Crystal  Space group  Case  Method  Remark  Result
CaNi6As4  P-6m2, No. 187  -  DFT (r2SCAN)  -  lattice constant a 6.835 Å; lattice constant c 3.717 Å
La4SbAs2Te  P2/m, No. 10  -  r²SCAN+D3(BJ)  -  density of states within about 0.4 eV of the Fermi level 0.303 states/eV per atom
LaScSe2  R-3m, No. 166  (11-20) facet, film 4.0 angstroms in thickness  DFT (r2SCAN)  -  mean distance to the nearest neighbour 2.670 Å; distance between the film's outermost nuclei 2.412 Å; shortest distance between two atoms 2.586 Å
Sc4PtCu2Al  R-3m, No. 166  (11-20) facet, film 9.2 angstroms in thickness  DFT-PBEsol  -  surface energy 1.4 J/m²
Ca3MgLa2Pt4  C222, No. 21  -  SevenNet-l3i5 (machine-learned potential)  -  volume 25 Å³ per atom
VIr3In2  P4/mmm, No. 123  -  DFT-PBEsol  -  elastic constant C33 310.7 GPa; elastic constant C44 83.70 GPa; Poisson's ratio (Hill average) 0.329; longitudinal speed of sound in a polycrystal 4.678 km/s; transverse speed of sound in a polycrystal 2.362 km/s; elastic Debye temperature 316.2 K
RuPdGa2  Fm-3m  Co substituting for Ru, 1 in 8  DFT-PBEsol  doubtful  net spin moment of the cell 0.409 μB
Cd2SSe  P-4m2, No. 115  neutral selenium vacancy, periodic cell with 32 atoms  hybrid DFT (HSE06)  -  mean outward shift of the defect site's first shell of neighbours -0.296 Å; largest shift of a host atom 0.713 Å
Ta2CuAl5  P4/mmm, No. 123  -  r²SCAN+SOC  -  density of states within about 0.4 eV of the Fermi level 0.484 states/eV per atom
BiIn3Sb2Te9  P1, No. 1  neutral bismuth-on-indium antisite defect (site 3 of 3), 30-atom supercell, referenced to the pure elements  OFR2  doubtful: it includes the strain energy of another functional's geometry  formation energy 0.3 eV
WPt5Zn4  P4/mmm, No. 123  (101) facet, film 8.3 angstroms in thickness  HSE03  -  density of states within about 0.2 eV of the Fermi level 0.335 states/eV per atom
Zr3Hf3Ge2P  P-62m  -  DFT (r2SCAN)  -  density of states within about 0.4 eV of the Fermi level 0.341 states/eV per atom
Y2InAlN4  Pm  Si substituting for Al, 1 in 4  MACE-MPA-0 (machine-learned potential)  -  substitution energy 0.5 eV
GaB4P4Sb  I-4, No. 82  neutral antimony vacancy, 40-atom supercell, referenced to the pure elements  r²SCAN+D3(BJ)  -  formation energy 4.3 eV
YPt2Cu  P4/mmm, No. 123  -  optB88-vdW  -  density of states within about 0.4 eV of the Fermi level 0.170 states/eV per atom
Pt5Al  Cmmm, No. 65  -  DFT (r2SCAN)  -  density of states within about 0.2 eV of the Fermi level 0.750 states/eV per atom
WMoSSe3  -  indium dopant on a tungsten site in a sheet, 1/6 substitution  DFT (r2SCAN)  -  largest spin moment on one atom 0.483 μB
NiSbAs  Pmn2_1, No. 31  -  DFT-PBEsol  -  bulk modulus 114 GPa
Co2Ge3O8  C2/m, No. 12  antimony dopant on a germanium site (site 2 of 2), 1/6 substitution  hybrid DFT (HSE06)  doubtful: the moment doesn't fit the electron count, so bands are partly filled on this k-mesh  calculated widest gap near the Fermi level 2.387 eV; calculated gap between filled and empty levels 0.000 eV; net spin moment of the cell 11.25 μB; largest spin moment on one atom 2.704 μB
Ag2CdSnS2Se2  P1, No. 1  -  hybrid DFT (HSE06)  -  volume 27 Å³ per atom
K2MgGeS4  C2, No. 5  (100) facet, film 7.1 angstroms in thickness  WC  -  ionization potential 4.5 eV
AuAg4  I4/mmm, No. 139  -  DFT-PBEsol  -  lowest optical phonon at the zone centre (negative if imaginary) 57.02 cm⁻¹
Ta2Nb3VC3  P3m1  Ti substituting for V, 1 in 4  DFT-PBEsol  -  density of states within about 0.4 eV of the Fermi level 0.496 states/eV per atom
ScClI2  C2/m  sheet, 1 layer  rVV10  -  formation energy -1.8 eV per atom